compound & symmetry & case & functional & result & measured \\
\hline
Rb3Al2H3F6 & P63/m & (10-10) surface & band alignment in G0W0 (on r2SCAN's bands) & IP (G0W0, most stable surface) 7.49 eV; E$_{vac}$ − E$_{CBM}$ (G0W0, most stable face) -0.20 eV & - \\
AgTe & Pmmn & - & rev-vdW-DF2 & density ρ 7.68 g cm⁻³; energy relative to competing phases 18 meV/atom; DOS at E$_F$ 0.44 per eV per atom & AgTe (empressite, Pnma): density 7.61 g/cm³ (calculated from cell, X-ray) \\
yttrium scandium zirconium oxide YSc$_3$Zr$_{10}$O$_{26}$ & #2 & - & HSE06 & computed band-gap energy 5.35 eV & - \\
Zr2Mn3Ge & P63/mmc & - & r²SCAN & magnetization M 0.00 Bohr magnetons per atom & - \\